Computed values

hexagonal CaPd₂Sn [P6₃/mmc], neutral calcium self-interstitial (Caᵢ), 32 atoms/cell
functional: SOGGA
electronic density of states near the Fermi level (within about 0.4 eV): 0.464 states/eV per atom

MgNb3O8 [Cm]
functional: DFT-HSE06
electronic density of states near the Fermi level (within about 0.4 eV): 0.103 states/eV per atom

Mg3Au2In [Pmc21]
functional: DFT-PBEsol
electronic density of states near the Fermi level (within about 0.4 eV): 0.293 states/eV per atom

delta-Pd₂Al₃ [P3̄m1], germanium at the palladium position (GePd), 8.33% Ge-doped
functional: DFT-r2SCAN
electronic density of states near the Fermi level (within about 0.4 eV): 0.191 states/eV per atom

rhombohedral SrMg₂Rh [R3m], calcium at the magnesium position (CaMg) (site 1 of 2), 1/16 substitution
functional: DFT-r2SCAN
electronic density of states near the Fermi level (within about 0.4 eV): 0.477 states/eV per atom

tetragonal TiPt₈ [I4/mmm], germanium at the platinum position (GePt) (next to 11 Pt and 1 Ti), 6.25% Ge-doped
functional: MN15-L
electronic density of states near the Fermi level (within about 0.4 eV): 0.635 states/eV per atom

tetragonal MgCo₄Ge₆ [I4̄2m]
functional: vdW-DF3-opt2
electronic density of states near the Fermi level (within about 0.4 eV): 0.344 states/eV per atom

monoclinic ScPdNiSi₃ [C2/m], platinum at the palladium position (PtPd), 1/8 substitution
functional: HSEsol
electronic density of states near the Fermi level (within about 0.4 eV): 0.286 states/eV per atom

WZn6 [Fm-3m], Cr substituting for W, 1 in 4
functional: DFT (LDA)
remark: doubtful
electronic density of states near the Fermi level (within about 0.4 eV): 0.385 states/eV per atom
M_tot per cell: 1.541 μ_B

hexagonal MgCu₂In [P6₃/mmc], neutral magnesium on the indium site (MgIn), 32 atoms/cell
functional: DFT-PBEsol
electronic density of states near the Fermi level (within about 0.4 eV): 0.306 states/eV per atom

cubic Zn₅NiSe₈ [F4̄3m]
functional: TM
electronic density of states near the Fermi level (within about 0.4 eV): 0.722 states/eV per atom

tetragonal LaIr₂Ge₂ [P4/nmm], neutral germanium vacancy defect (VGe) (4-fold site), 30 atoms/cell
functional: DFT-HSE06
electronic density of states near the Fermi level (within about 0.4 eV): 0.428 states/eV per atom